DFT results

Within HISS, AlNi2Si2 (space group P-3m1, trigonal) (remark: without LO-TO splitting) is found to have a highest zone-center phonon frequency of 428 cm-1. ScHg2AgSe3S (space group Cm, monoclinic) (in the unit cell of AgHg2GaSe3S) was studied in PET-OMat-S+D3(BJ) (machine-learned potential) (remark: without LO-TO splitting), where its highest zone-center phonon frequency equals 350 cm-1. Be4Te3Se (space group Amm2, orthorhombic) (biaxially strained by +2% in the (010) plane) was studied in hybrid DFT (HSE06) (remark: without LO-TO splitting), where its highest zone-center phonon frequency equals 519 cm-1. Within DFT (PBEsol), D022 Al3V (space group I4/mmm, tetragonal) (biaxially strained by +1% in the (110) plane) (remark: without LO-TO splitting) is found to have a highest zone-center phonon frequency of 395 cm-1. Within SOGGA, Ga3InSb3As (space group Pmm2, orthorhombic) (uniaxial strain ∥ [100]: +1.5%) (remark: without LO-TO splitting) is found to have a highest zone-center phonon frequency of 237 cm-1. Within r2SCAN+D3(BJ), Cs2NaGaH6 (space group Fm-3m) (remark: without LO-TO splitting) is found to have a highest zone-center phonon frequency of 1416 cm-1. SnCdPAs (space group I212121, orthorhombic) was studied in DFT (r2SCAN) (remark: without LO-TO splitting), where its highest zone-center phonon frequency equals 323 cm-1. WVS3Se (space group P3m1) was studied in rVV10 (remark: without LO-TO splitting), where its highest zone-center phonon frequency equals 398 cm-1.